Q: What does r²SCAN give for titanium-doped 4H-SiC (P6_3mc) containing 3.0×10²¹ cm⁻³ of substitutional Ti_C (6.25% of that sublattice) (periodic array of neutral dopants, site beside 4 Si (quasi-cubic), at the undoped r2SCAN lattice, site symmetry m, no spin-orbit coupling) (remark: not checked against measurements; the structure may be peculiar to so small a cell)?
A: The calculated mean energy of the second-lowest impurity band in the gap (above the valence band edge) is 1.67 eV, the calculated bottom of the second-lowest impurity band in the gap (above the valence band edge) is 1.56 eV, the calculated top of the second-lowest impurity band in the gap (above the valence band edge) is 1.90 eV, the filling of the second-lowest impurity band in the gap is 100 %, the share on Ti of the second-lowest impurity band in the gap is 46 % and the share on Ti's neighbors of the second-lowest impurity band in the gap is 25 %.

Task: estimate the r²SCAN result for heavily iodine-doped In2O3 (Ia-3) with 4.17% oxygen-site substitution (1.9×10²¹ cm⁻³) (periodic array of neutral dopants, at the undoped r2SCAN lattice, no spin-orbit coupling) (remark: not checked against measurements).
Answer: calculated mean energy of the second-lowest impurity band in the gap (above the valence band edge) 0.60 eV, calculated bottom of the second-lowest impurity band in the gap (above the valence band edge) 0.55 eV, calculated top of the second-lowest impurity band in the gap (above the valence band edge) 0.65 eV, filling of the second-lowest impurity band in the gap 100 %, share on I of the second-lowest impurity band in the gap 25 % and share on I's neighbors of the second-lowest impurity band in the gap 4 %

Task: estimate the TASK on r2SCAN geometries result for lead-doped 4H-SiC (P6_3mc) containing 3.0×10²¹ cm⁻³ of substitutional Pb_C (6.25% of that sublattice) (periodic array of neutral dopants, site beside 4 Si (hexagonal), at the undoped r2SCAN lattice, site symmetry 3m, no spin-orbit coupling) (remark: not checked against measurements; the structure may be peculiar to so small a cell; another form is close in energy, and other methods may prefer it; the doped cell is a semimetal).
Answer: calculated mean energy of the second-lowest impurity band in the gap (above the valence band edge) 2.23 eV, calculated bottom of the second-lowest impurity band in the gap (above the valence band edge) 1.62 eV, calculated top of the second-lowest impurity band in the gap (above the valence band edge) 3.31 eV, filling of the second-lowest impurity band in the gap 81 %, share on Pb of the second-lowest impurity band in the gap 32 % and share on Pb's neighbors of the second-lowest impurity band in the gap 24 %